DFT-r2SCAN gives Si2GeO6 (space group C222, #21) (remark: doubtful: it includes the strain energy of another functional's geometry) an energy relative to the composition-weighted average of SiO2 and GeO2 in their P6222 forms of 3.434 meV per atom.